Al2GaSc3N6 (No. 156) | HSE06 | formation energy: -1.41 eV per atom
Sn3CuBa (No. 107) | r²SCAN | volume: 26.9 Å³ per atom